Simulation summary

Calculations on a Ga atom (with a share of the trapped electrons; neighbours O at 1.82, 1.86 and 1.90 Å; nearest metal In at 2.60 Å; 3.54 Å from the defect) at an O vacancy holding one H (charge -1; as H on metal; the missing O was bonded to 1 In, 1 Ga and 1 Zn; nearest metals Zn at 1.8 Å, In at 2.3 Å, Ga at 2.8 Å, Zn at 3.2 Å and Ga at 3.5 Å) in amorphous indium gallium zinc oxide with an atomic ratio of In:Ga:Zn = 1:3:2 with LAK on r2SCAN geometries (remark: such values missed their lab check; a learned potential made the glass; metals trap two of the electrons, and in HSE06 such forms are almost never as stable as charge +1; includes a lasting rearrangement of the glass; the sign means little, as η is near 1) yield a quadrupole coupling C_Q of ⁷¹Ga of 13.6 MHz and a field-gradient asymmetry η of 0.94.
Calculations on cyclo-CCH₂CH₂CHCHCH₂CH₂CH adsorbed on Ru(0001) with optB88-vdW//rev-vdW-DF2 (remark: the same calculation in rev-vdW-DF2 missed its lab check) yield a formation energy (against CH4(g) and H2(g)) of 6.27 eV.
With rev-vdW-DF2, we obtain for CH₃CH(CH₂)CH₃* → CH₃CH(CH)CH₃* + H* on Al/Co-terminated CoAl(110) (remark: not checked against measurements) a reaction energy (each species adsorbed separately) of -0.47 eV.
With ωB97M-V//ωB97X-D3(BJ), we obtain for the gas-phase dissociation ZnCl(dmp)⁺ → Zn(dmp) + Cl⁺ (dmp: 3-dimethylaminopropyl) (remark: not checked against measurements) a dissociation energy at 0 K of 9.97 eV.
Calculations on the etch step (*O)3SiF + HCl(g) → (*O)2SiClF + *OH (HCl breaking the Si-O back bond) on OH-terminated a-SiO₂, 4.1 OH/nm² (reactant-state bonds at one Si centre: r(Si–F) = 1.59 Å, r(Si–O) = 1.60/1.63/1.63 Å, cell area = 1.45 nm²) with transition-state theory on r2SCAN+rVV10 (remark: this method missed its lab check on barriers; one patch of a glass that a learned potential made; one site of one small amorphous model; the reference surface relaxed to a lower form; the surface is metastable, as it has a lower form) yield a log10 of the rate of crossing the barrier in s⁻¹ (from the gas at 1 Torr, per free site, 25 °C) of -14.8, a log10 of the rate of crossing the barrier in s⁻¹ (from the gas at 1 Torr, per free site, 250 °C) of -7.4, a log10 of the rate of crossing the barrier in s⁻¹ (from the gas at 1 Torr, per free site, 600 °C) of -3.3, a log10 of the rate constant of crossing the barrier in s⁻¹ (from the adsorbed state, 25 °C) of -12.0, a log10 of the rate constant of crossing the barrier in s⁻¹ (from the adsorbed state, 250 °C) of -1.6 and a log10 of the rate constant of crossing the barrier in s⁻¹ (from the adsorbed state, 600 °C) of 3.9.
Calculations on gaseous GaMe(iPr) (name: isopropyl(methyl)gallium) with CCSD(T)//ωB97X-D3(BJ) (remark: not checked against measurements) yield a vertical ionization energy of 6.76 eV, an adiabatic ionization energy of 5.82 eV, a vertical electron affinity of 0.73 eV, an adiabatic electron affinity of 1.13 eV and an anion vertical detachment energy of 1.41 eV.
Calculations on an O vacancy near the SiO₂/strained-Si₀.₅Ge₀.₅(001) interface, strain set by Si (0.7 Å deep in amorphous SiO₂ from interface 2, site coordinated to 2 Si, EF = 0 measured from the Si₀.₅Ge₀.₅ VBM, molecular O₂ reference) with HISS (remark: one site in one model; not checked against measurements) yield a formation energy (charge +2) of 8.22 eV, a formation energy (charge +1) of 7.82 eV and a formation energy (charge 0) of 6.03 eV.
Calculations on *CCHCHCHCHCC → *CCCHCHCHCC + *H over Mo(110) with r2SCAN+rVV10//rev-vdW-DF2 (remark: not checked against measurements) yield a reaction energy (each species adsorbed separately) of -0.22 eV.